DFT results

Formula; Symmetry; System; Theory; Remark; Result; observed
wurtzite AlN(101̄0) slab; P6₃mc, No. 186; thickness t = 10.8 Å; LAK; -; calculated E_g^dir 3.201 eV; bulk AlN (wurtzite, P63mc): band gap = 6.0 eV (300 K)
FeSi-type OsSi(001) slab; P2₁3, No. 198; thickness t = 4.7 Å; HSEsol; -; calculated band gap E_g 0.00 eV; bulk OsSi (P213): band gap = 0.34 eV (direct)
hexagonal SrAlSn; P6₃/mmc, No. 194; -; WC; doubtful: it includes the strain energy of another functional's geometry; formation energy per atom -0.49 eV atom⁻¹; -
chalcopyrite CuInSe₂(110) slab; I4̄2d, No. 122; thickness t = 10.2 Å; LDA; doubtful: it includes the strain energy of another functional's geometry; surface energy γ 0.52 J m-2; -